Simulation summary

| Formula | Space group | System | Functional | Remark | Computed band gap E<sub>g</sub> [eV] |
|---|---|---|---|---|---|
| Cd<sub>2</sub>Zn<sub>2</sub>SeTe<sub>3</sub> | P3m1 | - | vdW-DF3-opt1 | doubtful: the gap is so narrow that the bands may be crossed or inverted | 0.12 |
| MgAg<sub>2</sub>SiSe<sub>4</sub> | I-42m | - | HSE06 | doubtful | 0.44 |
| HfCoNiSi<sub>3</sub> | R3m | at 6 GPa | HSE06 | - | 0.00 |
| TiRhAl<sub>6</sub> | P4/mmm | - | HSE06 | - | 0.00 |
| LiZnBiF<sub>6</sub> | P3 | - | r²SCAN | - | 5.38 |
| Sr<sub>2</sub>AlVO<sub>6</sub> | Fm-3m | - | PBE0-1/3 | - | 4.05 |
| Sc2GaAlN4 | P4mm | - | HSE06 | - | 1.38 |
| MgCdZn<sub>2</sub>S<sub>4</sub> | R3m | uniaxial strain ∥ [11-20]: -3.6%, transverse dimensions constant | HSE06 | - | 2.77 |
| BaBO<sub>3</sub> | P1 | at 3 GPa | evGW0@r²SCAN | - | 5.82 |
| La<sub>3</sub>YAl<sub>8</sub> | P3m1 | - | r²SCAN+SOC | - | 0.00 |
| TlAlO<sub>2</sub> | P6<sub>3</sub>/mmc | - | HSE06 | - | 0.00 |
| InAl<sub>4</sub>As<sub>4</sub>Sb | R3m | - | PBEsol | - | 0.52 |
| K7TaO6 | R3 | - | HSE06 | - | 3.53 |
| Fe<sub>3</sub>GaAl<sub>2</sub> | P4/mmm | -3.6% biaxial strain parallel to (001), zero out-of-plane strain | AM05 | - | 0.00 |
| BaCN<sub>2</sub> | R-3m | - | evGW0@r²SCAN | - | 4.84 |
| Cs<sub>2</sub>HfBr<sub>5</sub>I | I4mm | ε_[110] = +1%, uniaxial | r²SCAN | - | 3.10 |